Crystal	Symmetry	Method	Remark	Result
Au2MgSb	P4/mmm	r2SCAN meta-GGA	-	σ_abs/V for a small spherical nanoparticle in water at λ = 400–700 nm 9.4 μm²/μm³; σ_abs/V for a small spherical nanoparticle in water at λ = 700–1350 nm 4.2 μm²/μm³
BiPt4La	F-43m	r2SCAN meta-GGA	-	CIELAB lightness L* 78; CIELAB a* -3; CIELAB yellow-blue coordinate b* -1; CIELAB chroma C* 4
Ag4SnP10	R3m	r2SCAN meta-GGA	metallic, and in good metals electrons carry most of the heat	ratio of bulk modulus to shear modulus 1.80; longitudinal wave speed cL 4.98 km/s; shear sound velocity 2.81 km/s; mean acoustic wave velocity 3.13 km/s; Debye temperature 342 K; minimum lattice contribution to the thermal conductivity 0.80 W/mK
Fr4CrPo4	I-42m	r2SCAN+rVV10	-	mean Fr Bader volume 48.9 Å³; mean Cr Bader volume 15.0 Å³; mean Po Bader volume 63.4 Å³
BiZnCrO5	P21/c	r2SCAN+U	-	average electron effective mass 4.90 m₀
MgZr2Ga2	P4/mbm	r2SCAN meta-GGA	-	Vzz at the Mg nucleus 0.41 ×10²¹ V/m²; η of the EFG at Mg 0.00; absolute value of the nuclear quadrupole coupling constant of magnesium 1.96 MHz; highest zero-field quadrupole resonance frequency of the Mg nuclei 0.588 MHz; Vzz at the Zr nucleus 6.97 ×10²¹ V/m²; η of the EFG at Zr 0.54
Bi2PdLa	P4/nmm	r2SCAN+rVV10	-	worst-axis ρ0λ 41.3 ×10⁻¹⁶ Ω m²
Al2IrCoFe2Hf2	P-4m2	r2SCAN meta-GGA	-	5d-projected electron count per Hf site in the occupied bands 3.2; occupied Hf 5d band center relative to the valence band maximum -2.91 eV; 3d-projected electron count per Fe site in the occupied bands 7.0; occupied Fe 3d band center relative to the valence band maximum -1.35 eV; 3d-projected electron count per Co site in the occupied bands 7.9; occupied Co 3d band center relative to the valence band maximum -1.95 eV
Ru3FeO6	Cmmm	r2SCAN+U	-	Vzz at the Fe nucleus 14.6 ×10²¹ V/m²; η of the EFG at Fe 0.99
InRu5Sc6	Immm	r2SCAN meta-GGA	metallic, and in good metals electrons carry most of the heat	ratio of bulk modulus to shear modulus 2.22; longitudinal wave speed cL 5.52 km/s; shear sound velocity 2.93 km/s; mean acoustic wave velocity 3.27 km/s; Debye temperature 378 K; minimum lattice contribution to the thermal conductivity 0.95 W/mK
Ba2SiSe4	Ama2	r2SCAN+rVV10	-	theoretical band gap 2.95 eV
ZrYO3	C2	r2SCAN with spin–orbit coupling	-	valence-band spin splitting 3 meV; energy separation of the spin-split conduction bands 0.00 meV